beta-NaN3, (10-10) face, thickness t = 8.4 Å by DFT (LDA) -> electron affinity (EA) 2.37 eV
tetragonal Ba2Mg4GaSn3 [P-4m2], neutral native Ba interstitial (Ba_i), supercell size: 30 atoms by DFT (r2SCAN) -> maximum host-atom displacement Δr_max 3.070 Å
Nb3B2 [P4/mbm] by DFT (r2SCAN) -> density of electronic states g(E) within roughly 0.4 eV on either side of the Fermi level 0.290 states/eV per atom
monoclinic Al4Se3STe2 [Cm] by DFT (PBEsol) (remark: doubtful) -> hole effective mass (harmonic mean over directions) 0.559 m0